Computed values

| crystal | symmetry | method | result |
|---|---|---|---|
| TiRu<sub>2</sub>O<sub>7</sub> | P4<sub>2</sub>/mmc | r2SCAN+rVV10 | magnetization M 0.00 μB/atom |
| BiMo2O7 | P21 | r2SCAN+rVV10 | D<sub>calc</sub> 6.43 g/cm3; energy relative to competing phases 46 meV atom⁻¹; cohesive energy (E<sub>coh</sub>) 5.38 eV/atom; density of states at the Fermi level 0.12 per eV per atom |